Computed values

amorphous In-Zn oxide (In:Zn = 1:1), O atom (neighbours Zn at 1.92 Å (which has 4 O), In at 2.15 Å (5 O), In at 2.39 Å (6 O), In at 2.41 Å (6 O)), defect-free, quenched sample 4 | r²SCAN (remark: not checked against measurements; a learned potential made the glass) | initial-state O 1s core-level binding energy shift relative to the O average in the defect-free film: -0.27 eV
Ta vacancy on CuAl2-structured Ta2Si(211) with Si termination, lowest-energy displacement pattern found for the top atoms in the termination's own unit cell | r²SCAN + transition-state theory with r²SCAN vibrations (remark: this method missed its lab check on pure metals' adatoms; a lower path may exist; a lower form of the defect may exist; may include the magnetism of the slab's underside; uses lower magnetic states in which it wasn't relaxed; this form of the face wouldn't be stable in equilibrium) | log10 of the defect diffusion coefficient along [-111] in cm²/s at 300 °C: -39.8 | common logarithm of the surface mass-transport product δD (cm³/s) for diffusion along [-111] in stoichiometric material at 100 °C: -88.4 | common logarithm of the surface mass-transport product δD (cm³/s) for diffusion along [-111] in stoichiometric material at 300 °C: -61.0 | common logarithm of the surface mass-transport product δD (cm³/s) for diffusion along [-111] in stoichiometric material at 400 °C: -53.4
Si(111), with one F on each top Si atom, etch step (*Si)SiF3 + HCl(g) → *SiH + SiClF3(g) (HCl breaking the last Si-Si back bond; once the site has reacted with 2 F2), 1.15 nm² cell | HSE06-D3(BJ)//r²SCAN+rVV10 (remark: r2SCAN+rVV10 missed its lab check on barriers; a lower path may exist; an adsorbed atom starts beneath the surface; may include the relief of strain in an etched pit; other bonds change too) | ΔE‡_rev (adsorbed products → TS): 2.80 eV
the gas-phase dissociative ionization e⁻ + RhHF2 → RhF2 + H⁺ + 2 e⁻ | r²SCAN-D4//ωB97X-D3(BJ) (remark: not checked against measurements) | thermodynamic threshold (T = 0 K): 16.01 eV
gaseous Ta(NEt2), name: (diethylamido)tantalum | ωB97M-V//ωB97X-D3(BJ) (remark: not checked against measurements) | vertical electron affinity (VEA): 0.08 eV | EA_adiab: 0.18 eV | anion vertical detachment energy: 0.25 eV
alpha-cristobalite SiO2 (101) surface, single silanol coverage 4.9 /nm², reaction In-O-H* + HfCl4 → In-O-HfCl3* + HCl (next cycle's ligand exchange; following O-H* + InMe3 → O-InMe2* + CH4 and then O-InMe2* + H2O → O-InMe(OH)* + CH4 and then O-InMe(OH)* + H2O → O-In(OH)2* + CH4; the grafted In is bonded to one O and one OH of the surface), 1.63 nm² supercell | transition-state theory on HSE06-D3(BJ)//r²SCAN+rVV10 (remark: r2SCAN+rVV10 missed its lab check on barriers; the products lie above the transition state) | log10 of the rate constant in s⁻¹ from the adsorbed state at 100 °C: -2.4 | log10 of the rate constant in s⁻¹ from the adsorbed state at 200 °C: 1.0 | log10 of the rate constant in s⁻¹ from the adsorbed state at 300 °C: 3.2 | log10 of the rate constant in s⁻¹ from the adsorbed state at 400 °C: 4.8
thermal ALD of Rh on Rh(111) from RhH(PF3)4, then H2O, doses: 10 Pa for 2 s then 100 Pa for 10 s, with 5 s purges | a mean-field microkinetic model on r²SCAN+rVV10//rev-vdW-DF2 (worse than guessing on published processes) (remark: this model missed its lab check; the slab's lower magnetic state isn't used; no growth of Rh, with solid Rh2P favoured; that may be false, as this functional puts deposition too far uphill; the precursor alone deposits more if its residues can form a compound; a gap in growth may be false, as a full layer can jam in the model) | net number of Rh atoms deposited per unit area per cycle at 400 °C: 0.00 atoms/nm²
cubic BAs [F-43m], F_{i} center, -1 charge state, 1 × 10²⁰ defects per cm³, excluding phonon scattering by free carriers | HSE06 (partly with r²SCAN force constants) + T-matrix and Boltzmann transport (remark: the same calculation in r2SCAN missed its lab check on dopants that give free carriers) | ⟨τph-def⁻¹⟩ at 1.5 THz: 0.13 ns⁻¹ | ⟨τph-def⁻¹⟩ at 2 THz: 0.42 ns⁻¹ | ⟨τph-def⁻¹⟩ at 3 THz: 2.8 ns⁻¹ | ⟨τph-def⁻¹⟩ at 4 THz: 16 ns⁻¹ | ⟨τph-def⁻¹⟩ at 6 THz: 24 ns⁻¹ | ⟨τph-def⁻¹⟩ at 8 THz: 13 ns⁻¹
bare Cu(111), one impact of a neutral 35 eV Ar atom, incident along the normal, aimed at a point 0.1 Å from the highest Cu atom, on a line that passes 0.10 Å from Cu at the top and 1.36 Å from Cu 2.1 Å below the top, slab at 0 K, depths below the host's highest atom, negative above it | r²SCAN molecular dynamics (remark: one trajectory, not a mean) | E_kin of the slab at 38.2 fs: 19.32 eV | E_kin of the slab at 54.9 fs: 22.56 eV | E_kin of the slab at 69.2 fs: 15.06 eV | E_kin of the slab at 83.9 fs: 16.12 eV | E_kin of the slab at 98.6 fs: 12.25 eV | E_kin of the slab at 139.7 fs: 8.74 eV
hydroxylated monoclinic ZrO2(-111), with 4.5 bridging OH per nm², reaction C6H11O* + H2O → C6H12O + OH* at a full inhibitor layer of 3-hexyne (bound by hexyne + H* → C6H11*; 3.0 per nm²), 1.33 nm² cell, gas at 10 Pa | transition-state theory on rev-vdW-DF2//r²SCAN+rVV10 (remark: r2SCAN+rVV10 missed its lab check on layers' densities and losses; the top comes before the co-reactant splits) | log10(r_net / s⁻¹) per site at 150 °C, competing reactions neglected: -5.1 | log10(r_net / s⁻¹) per site at 250 °C, competing reactions neglected: -3.8 | log10(r_net / s⁻¹) per site at 350 °C, competing reactions neglected: -3.1 | log10(r_net / s⁻¹) per site at 450 °C, competing reactions neglected: -2.6
shorted metal-ferroelectric-metal structure of Pca2_1 Hf0.5Zr0.5O2(001) with W(110) as top and bottom electrodes, 8 cation planes thick, ordered alloy, bcc W strained to fit the film, abrupt single-domain model, polarization counted from cubic fluorite, with Ta in place of all the outermost cations and 1/2 O added for each outermost cation at its top interface, at the bottom electrode | PBEsol on r²SCAN+rVV10 geometries (remark: the same calculation in r2SCAN+rVV10 missed its lab check; includes any change in the interface's bonding) | n-type SBH difference between polarization states (away from minus toward the electrode): -0.39 eV
La3 N6 V2 [I4/mmm], r2SCAN-optimized geometry | HSE06 | Fermi velocity averaged over the Fermi surface: 6.64 ×10⁵ m/s